Calculated properties

monoclinic ZnHgMgTe<sub>3</sub> (Cm), on the lattice of CdHgZnTe3 by GGA-PBEsol => hole mass (harmonic mean over directions) 0.169 m_e